Computed values

Formula  Symmetry  Theory  Result
PCl3  Pnma  r²SCAN+rVV10  average volume of phosphorus atoms by Bader partitioning 16.4 Å³; average volume of chlorine atoms by Bader partitioning 31.2 Å³
Pt6Rh2Ni  C2/m  DFT-r2SCAN  Fermi-level DOS including spin-orbit effects 1.10 per eV per atom; cohesive energy per atom with spin-orbit coupling (SOC) 5.14 eV per atom
CdCu5Br12  C2/m  r²SCAN+U+rVV10  main component Vzz of the EFG tensor at Cd 12.5 ×10²¹ V/m²; asymmetry parameter η of the Cd EFG tensor 0.11
NbPt4Be3  P4/mmm  DFT-r2SCAN  Fermi-level DOS including spin-orbit effects 0.26 per eV per atom; cohesive energy per atom with spin-orbit coupling (SOC) 5.56 eV per atom
TiAlLa3Se7  P63  r²SCAN+rVV10  effective density of states in the valence band at 300 K 2e+20 per cm³; separation of the two highest valence bands in the VBM spin channel 0.00 eV; depth of the opposite-spin valence-band top below the VBM 1.36 eV
Rh4SrB  P6/mmm  DFT-r2SCAN  main component Vzz of the EFG tensor at B -0.37 ×10²¹ V/m²; asymmetry parameter η of the B EFG tensor 0.00; B quadrupolar coupling constant CQ (absolute value) 0.364 MHz; highest B NQR frequency 0.182 MHz
YLa3O  Pm-3m  r²SCAN+rVV10  ⟨q_Bader⟩(La) 0.40 e; ⟨q_Bader⟩(Y) 0.25 e; ⟨q_Bader⟩(O) -1.46 e
SbI2F6  P-1  r²SCAN+rVV10  main component Vzz of the EFG tensor at Sb 2.33 ×10²¹ V/m²; asymmetry parameter η of the Sb EFG tensor 0.68; Sb quadrupolar coupling constant CQ (absolute value) 30.6 MHz; highest Sb NQR frequency 8.54 MHz
IrRuSc4  P4/mmm  DFT-r2SCAN  unscreened Drude plasma frequency ħω_p 3.44 eV; lowest bare plasma energy over all polarisations 2.24 eV; energy of the lowest-lying plasmon 12.96 eV; plasmonic quality factor −ε1/ε2 at 633 nm 0.10; solar absorptance αs (opaque) 46 %; T_lum (film thickness 10 nm) 35 %
NiPt(NH3)4(C2O4)2·4H2O  I222  r²SCAN+U+rVV10  electron band mass 23.00 m_e
Sr2ZrSnO6  P21/c  r²SCAN + spin-orbit coupling  VB spin splitting 0.00 meV; valence-band spin-splitting coefficient α 0.00 eV Å; spin splitting of the conduction band 0.00 meV; coefficient α of the linear-in-k spin splitting in the conduction band 0.00 eV Å
MgYCa  P4/nmm  DFT-r2SCAN  shortest Y–Mg distance 3.30 Å; shortest Ca–Mg distance 3.44 Å
inverse spinel Ga2NiO4  P4122  r²SCAN+U  hole effective mass mh* in the (001) plane 9.0 m_e; effective mass of holes in the c direction 2.4 m_e
Ir5Hf4Ca  P4/mmm  DFT-r2SCAN  average volume of calcium atoms by Bader partitioning 13.2 Å³; average volume of hafnium atoms by Bader partitioning 12.1 Å³; average volume of iridium atoms by Bader partitioning 24.0 Å³
Hf3Cu2Au  P4mm  DFT-r2SCAN  Fermi-level DOS including spin-orbit effects 0.71 per eV per atom
Ti3CTe3  P21/m  r²SCAN+rVV10  imaginary part of the interband dielectric function at 0.5 eV 29; imaginary part of the interband dielectric function at 0.75 eV 18; imaginary part of the interband dielectric function at 1 eV 15; imaginary part of the interband dielectric function at 1.25 eV 21; imaginary part of the interband dielectric function at 1.5 eV 18; imaginary part of the interband dielectric function at 2 eV 14
Sn2Zr3Se8  C2/m  r²SCAN+rVV10 shifted to the HSE06 gap  RI at 589 nm (vibration direction 11° from a) 3.93; nb(589 nm) 3.86; refractive index (589 nm, 29° from c) 4.12
SnCoLa2O6  C2/m  r²SCAN+U  electron occupation of the 5s subshell per tin atom 0.6; tin 5s band centre (filled states only, valence band top at zero) -7.12 eV; electron occupation of the 5p subshell per tin atom 0.8; tin 5p band centre (filled states only, valence band top at zero) -4.52 eV; electron occupation of the 2p subshell per oxygen atom 5.0; oxygen 2p band centre (filled states only, valence band top at zero) -2.77 eV
U2PaTl3Te6  C2/m  r²SCAN+rVV10  largest local spin moment inside an integration sphere 2.76 μ_B
Sn4Au3CuCa2  P-4m2  DFT-r2SCAN  main component Vzz of the EFG tensor at Ca 0.96 ×10²¹ V/m²; asymmetry parameter η of the Ca EFG tensor 0.10; Ca quadrupolar coupling constant CQ (absolute value) 0.952 MHz; highest Ca NQR frequency 0.204 MHz; main component Vzz of the EFG tensor at Cu -0.80 ×10²¹ V/m²; asymmetry parameter η of the Cu EFG tensor 0.00
SnPd3Sr4  Pmm2  DFT-r2SCAN  average volume of strontium atoms by Bader partitioning 22.0 Å³; average volume of palladium atoms by Bader partitioning 36.3 Å³; average volume of tin atoms by Bader partitioning 40.4 Å³
Ru2HfGa  Fm-3m  DFT-r2SCAN  imaginary part of the interband dielectric function at 0.5 eV 61; imaginary part of the interband dielectric function at 0.75 eV 9.8; imaginary part of the interband dielectric function at 1 eV 18; imaginary part of the interband dielectric function at 1.25 eV 8.8; imaginary part of the interband dielectric function at 1.5 eV 9.2; imaginary part of the interband dielectric function at 2 eV 18
BaTeS3  Pnma  DFT-r2SCAN  electronic band gap at the r2SCAN level without SOC 2.14 eV
ZnEu  Pm-3m  DFT-r2SCAN  electron occupation of the 5d subshell per europium atom 2.1; DOS-weighted average of E − EF over occupied Eu 5d states -1.81 eV; electron occupation of the 4f subshell per europium atom 6.8; DOS-weighted average of E − EF over occupied Eu 4f states -0.47 eV; electron occupation of the 3d subshell per zinc atom 9.9; DOS-weighted average of E − EF over occupied Zn 3d states -7.19 eV
AgF  P63/mmc  r²SCAN shifted to the HSE06 gap  computed absorption onset relative to the band gap 0.46 eV; E_onset (direct absorption, α = 10/μm) 3.66 eV; absorption coefficient at 589 nm from direct transitions 0.00 per μm; limiting efficiency of a 0.5-micrometre-thick solar cell based on the direct absorption spectrum 14.0 %
Sn2RuNiNb2  I-42d  r²SCAN shifted to the HSE06 gap  RI (long-wavelength limit) 4.80; clamped-ion dielectric permittivity ε(∞) 23.0; n(589 nm) 5.37; birefringence in the long-wavelength limit 0.006; optical anisotropy Δn (589 nm) 0.191; E_onset (direct absorption, α = 1/μm) 1.10 eV
RhCo2Mo  Cmcm  DFT-r2SCAN  Drude plasma energy ħΩ_p 3.02 eV; root-mean-square Fermi velocity 2.91 ×10⁵ m/s; figure of merit ρ0λ 17.6 ×10⁻¹⁶ Ω m²; smallest principal plasma frequency 2.84 eV; maximum Drude plasma frequency 3.25 eV; resistivity scaling figure of merit ρλ for the best axis 16.1 ×10⁻¹⁶ Ω m²
Zn17ScCa  R3m  DFT-r2SCAN  width of the hyperbolic frequency range 0.00 eV; average interband contribution to Im(ε) in the 800–2500 nm range 57
Ag2LaTeO6  P21/c  DFT-r2SCAN  Fermi-level DOS projected onto Ag 4d orbitals (per eV per Ag atom) 0.44; Fermi-level DOS projected onto La 5d orbitals (per eV per La atom) 0.018; Fermi-level DOS projected onto La 4f orbitals (per eV per La atom) 0.008; Fermi-level DOS projected onto Te 5s orbitals (per eV per Te atom) 0.001; Fermi-level DOS projected onto Te 5p orbitals (per eV per Te atom) 0.008; Fermi-level DOS projected onto O 2p orbitals (per eV per O atom) 0.19
ZrSc2La  Pmmm  DFT-r2SCAN  Drude plasma energy ħΩ_p 3.41 eV; root-mean-square Fermi velocity 3.41 ×10⁵ m/s; figure of merit ρ0λ 15.3 ×10⁻¹⁶ Ω m²; smallest principal plasma frequency 2.61 eV; maximum Drude plasma frequency 4.07 eV; resistivity scaling figure of merit ρλ for the best axis 10.9 ×10⁻¹⁶ Ω m²
InPdPu  P63/mmc  DFT-r2SCAN  cell volume per atom 21.1 Å^3/atom
Ru5MoV2  Fmm2  DFT-r2SCAN  elastic modulus c44 30.6 GPa; elastic modulus c55 104 GPa; elastic modulus c66 111 GPa